First-principles data

formula	symmetry	system	lab value	functional	remark	result
tetragonal AgSb	#123	-	-	DFT (PBE)	doubtful: the cell and its end members may not have kept one structure	enthalpy of mixing ΔH_mix with respect to pure Fm-3m silver and Fm-3m antimony -2.823 meV/atom
PtPdSi2	Pmn21	(100) surface, 5.3 Å film	-	vdW-DF-cx	-	density of states within about 0.4 eV of the Fermi energy 0.433 states/eV per atom
HfTiB2	Pmn21	(100) surface, 6.2 Å film	-	DFT (PBEsol)	-	work function 3.80 eV
hexagonal NaPt3B	#191	neutral B self-interstitial, 30-atom cell	-	DFT (PBE)	-	density of states within about 0.4 eV of the Fermi energy 0.254 states/eV per atom
beta-silicon nitride	-	O-for-N substitution (site 1 of 2), 1 in 24	-	DFT (PBE)	doubtful: it includes the strain energy of another functional's geometry	energy of substitution 1.28 eV
Sb4SeTe5	P2/m	sheet, 1 layer	-	PBE+D3(BJ)	-	electron affinity 4.25 eV
Cr2In	I4/mmm	(110) surface, 8.5 Å film	-	r2SCAN+rVV10	-	density of states within about 0.2 eV of the Fermi energy 0.603 states/eV per atom
rhombohedral ordered In0.6Ga0.4As0.6Sb0.4	#160	-	-	DFT (PBE)	-	elastic stiffness coefficient c44 22.08 GPa; polycrystalline Poisson's ratio ν (Hill average) 0.272; Vickers hardness H_V from an empirical formula 3.717 GPa; v_L (polycrystal) 3.852 km s⁻¹; polycrystalline transverse sound velocity 2.156 km s⁻¹; elastic-constant Debye temperature T_D 230.3 K
monoclinic Si2Ge	#6	-	-	DFT (PBEsol)	-	ΔH_f 0.29 eV per atom
tetragonal ordered Hf0.75Zr0.25O2	#121	Cu-for-Hf substitution (site 1 of 2), 1 in 6	-	DFT (PBE)	-	net spin magnetization integrated over the cell 1 μ_B; largest single-site spin moment (m_max) 0.351 μ_B
trigonal ordered Cd0.5Zn0.5Se	#156	(11-20)-oriented surface, 8.2 Å film	-	r2SCAN+D3(BJ)-ATM	doubtful: it includes the strain energy of another functional's geometry	γ_surf 0.39 J m⁻²
orthorhombic CaMgAsI	#25	Ge-for-As substitution, 1 in 8	-	PBEsol+D3	-	theoretical largest gap near E_F 0.478 eV; theoretical occupied-unoccupied gap 0.478 eV
orthorhombic ordered Hf0.75Zr0.25GeSi	#21	-	-	DFT (PBEsol)	-	ΔH_f -0.59 eV per atom
m-hafnia	-	(010)-oriented surface, 10.3 Å film	HfO2 (phase not stated): electron affinity 2.7 eV	PBE0@PBE	-	electron affinity 1.23 eV
monoclinic MgZn2O3	#4	neutral O-site vacancy (next to 3 Mg and 1 Zn), 24-atom cell	-	r2SCAN meta-GGA	-	mean outward relaxation of the nearest neighbours around the defect -0.056 Å; largest displacement magnitude among host-lattice atoms 0.297 Å
tetragonal CaCoNiAs2	#119	(100)-oriented surface, 4.0 Å film	-	WC	-	work function 4.50 eV
tetragonal ordered Cs0.25K0.75	#123	-	-	MACE-MPA-0 (machine-learned potential)	-	ΔH_f 0.00 eV per atom
diamond-cubic germanium	#227	(311)-oriented surface, 3.5 Å film, hydrogen-capped	-	DFT (PBE)	-	electron affinity 3.11 eV
rhombohedral ordered Ga0.6Al0.4As	#160	neutral Ga-site vacancy (site 2 of 3), 40-atom cell, from the pure elements	-	r2SCAN meta-GGA	doubtful: it includes the strain energy of another functional's geometry	formation energy 4.04 eV
CaF2	Fm-3m	O substituting for F, 1 in 16	-	DFT (PBEsol)	-	energy of substitution 4.60 eV
B2 TiRu	Pm-3m	neutral Ru vacancy, 32-atom cell, Ti-rich	-	DFT (PBE)	-	formation energy 1.23 eV
ScAlO3	R3c	(11-20) surface, 7.6 Å film	-	DFT (PBE)	-	ionization potential 6.46 eV
tetragonal MnAu2	#139	-	saturation moment per atom 1.13 μB (tetragonal, in a saturating field, field-induced ferromagnetic state, fields up to 300 kOe, pulsed-field magnetization)	DFT (PBEsol)	-	magnetic moment 1.33 μB per atom
orthorhombic ordered Ge0.25Si0.75	#26	(010)-oriented surface, 6.7 Å film, hydrogen-capped	-	DFT (PBEsol)	-	γ (relative to bulk and molecular H2) 0.227 J m⁻²
monoclinic Li4Co3OF8	#8	neutral F-site vacancy (site 6 of 8), 48-atom cell	-	PBE0	-	theoretical largest gap near E_F 3.037 eV; theoretical occupied-unoccupied gap 3.037 eV; net spin magnetization integrated over the cell 26 μ_B; largest single-site spin moment (m_max) 2.660 μ_B
orthorhombic ordered Sn0.5Ge0.5Se	#36	(110)-oriented surface, 4.2 Å film	-	r2SCAN meta-GGA	-	mean NN distance 2.603 Å; geometric slab thickness excluding atomic radii 2.628 Å; shortest interatomic contact 2.538 Å
diamond cubic silicon	-	neutral monovacancy, 32-atom cell	-	WC	doubtful: the moment doesn't fit the electron count, so bands are partly filled on this k-mesh	net spin magnetization integrated over the cell 0.644 μ_B; largest single-site spin moment (m_max) 0.037 μ_B
TiVSi4	F222	-	-	DFT (PBEsol)	-	ΔH_f -0.61 eV per atom
tetragonal ordered Cu2Sb0.5As0.5	#99	Ga-for-As substitution, 1 in 4	-	optB88-vdW	-	density of states within about 0.4 eV of the Fermi energy 0.325 states/eV per atom
BaSrZr2O6	I-42m	(100) surface, 8.7 Å film	-	DFT (PBEsol)	-	ionization potential 5.82 eV
trigonal In5GaAs5Sb	#156	neutral Ga-on-In antisite (site 5 of 5), 48-atom cell, from the pure elements	-	SevenNet-l3i5 (machine-learned potential)	-	formation energy -0.09 eV
ordered MoS1.5Te0.5	-	2D sheet	-	DFT (PBE)	doubtful	electron affinity 3.63 eV